Calculated properties

r2SCAN gives a (1 0 3) slab of Al2Pt2La (I4/mmm, #139) a work function φ of 3.74 eV.
HSE06 predicts that R-Nb2O5 has a calculated band gap of 3.73 eV. In experiments on Nb2O5 (orthorhombic, Pbam), the band gap is 3.5 eV.
HSE06 gives Y3CoO6 (Cmc21) a calculated band gap of 3.34 eV.
RPBE predicts that a (1 0 3) slab of TaAs (I41md, #109) has a RPBE-calculated oxygen adsorption energy ΔE_O* of -0.80 eV, an energy of adsorption of CO (GGA-RPBE) of -0.93 eV and a RPBE ΔΔE_ads (O − CO) of 0.13 eV.
r2SCAN, against HSE06's band edges predicts that Ti on Ge's site in Mg2SnGeP4 (I-4) has an acceptor energy level EA measured from the top of the valence band of 1.72 eV, a trap depth of the deepest defect level, relative to the nearest band edge of 0.55 eV, a defect PL peak position of 1.61 eV and a defect capture barrier Eb (classical) of 5.59 eV.
r2SCAN+rVV10 gives Y6MnBi2 (P-62m) a modulus of rigidity of 36 GPa and an elastic modulus of 88 GPa.
r2SCAN predicts that a neutral indium vacancy (V_In) in In2Ag2TeS3 (C2, #5) has a change in net spin moment caused by a single vacancy of 0.88 μ_B.
r2SCAN+rVV10 predicts that a (2 0 -1) slab of IrCo2 (Cm, #8) has a specific surface energy of 2.60 J/m^2.
r2SCAN gives Nb5B6 (Cmmm, #65) a modulus of rigidity of 214 GPa and an elastic modulus of 511 GPa.
r2SCAN gives a (0 1 0) slab of Ta2Ra2O7 (Cmcm, #63) a VBM depth below vacuum of 7.05 eV.
r2SCAN predicts that AlFe2O4 spinel has a calculated band gap of 0.00 eV.
r2SCAN+rVV10 gives Hf3SiO8 (C2, #5) (no spin) a formation energy from the elements of -3.64 eV per atom.
HSE06 gives NdKTe4 (P4/nbm, #125) (remark: 4f levels left out) a calculated band gap of 0.77 eV.
r2SCAN+rVV10 gives InZr2N MAX phase a modulus of rigidity of 89 GPa and an elastic modulus of 222 GPa.
r2SCAN+D4 predicts that antimonselite (Sb2Se3) has a density of 5.67 g/cc and an energy relative to competing phases of -52 meV/atom. In experiments on it, the density is 5.81 g/cm³ (300 K).
PBEsol gives Pt3Nb (Pmmn, #59) an incompressibility of 283 GPa.